When an O atom (bonded to C, and to Al of the surface) of intact adsorbed acetone on amorphous Al2O3 with 7.2 OH per nm² (coverage 0.90 per nm²) is calculated with r2SCAN on r2SCAN+rVV10 geometries (remark: one small patch, and a learned potential made the glass; the surface is metastable, as it has a lower form; less sure, as electrons probably drifted into a level that the hole pulls down), the atoms-in-molecules (AIM) charge on O with the core vacancy present and its charge counted is -0.75 e and the number of electrons gained by the adsorbate on core-hole formation from Bader analysis, which overestimates the charge transfer is 0.18.

When a surface O atom (bonded to 3 Hf; 1.8 Å below the surface's top heavy atom; one of 3 alike) of monoclinic HfO2 (-111) surface after fluorination (18.3 × 10¹⁴ F atoms/cm²) is calculated with r2SCAN on r2SCAN+rVV10 geometries (remark: the surface is metastable, as it has a lower form), the ground-state partial charge on O from Bader analysis is -1.25 e and the atoms-in-molecules (AIM) charge on O with the core vacancy present and its charge counted is -0.75 e.

When an O atom (in C2H6GaO; bonded to H and Ga; accepting an H bond from O) of the adsorbed product of the step O-GaEt2* + H2O → O-GaEt(OH)* + C2H6 (earlier: GaEt3 binds at O-H and loses Et as C2H6) on OH-terminated α-cristobalite SiO2(101) bearing 4.9 single Si–OH groups per square nanometer (surface coverage 0.61 nm⁻²) is calculated with r2SCAN on r2SCAN+rVV10 geometries (remark: the product may have lower forms), the ground-state partial charge on O from Bader analysis is -1.27 e, the atoms-in-molecules (AIM) charge on O with the core vacancy present and its charge counted is -0.75 e and the number of electrons gained by the adsorbate on core-hole formation from Bader analysis, which overestimates the charge transfer is 0.15.

When a Te-for-O substitution in monoclinic zirconia (charge 0, on the O site with 3 Zr at 2.05 to 2.16 Å, atom: O with 4 Zr at 2.05 to 2.28 Å, 4.4 Å from the defect) is calculated with r2SCAN meta-GGA, the ground-state q_Bader(O) is -1.33 e and the shift in the QTAIM atomic charge of O from its value in the defect-free crystal is 0.03 e.